DFT results

Task: estimate the PBEsol result for monoclinic AgPdNi₃ (C2/c).
Answer: density of states within about 0.2 eV of the Fermi level 1.504 states/eV per atom, spin polarisation near the Fermi level -75.22 % and largest spin moment on one atom 0.693 μB